First-principles data

crystal, symmetry, theory, remark, "energy of mixing ΔE_mix (reference states: Hf4AgZnAl6 and Hf4AgZnGa6, both in space group C2/m) [meV atom⁻¹]"
Ga4Al2ZnAgHf4, "P-1, no. 2", PW91, doubtful: it includes the strain energy of another functional's geometry, -11.52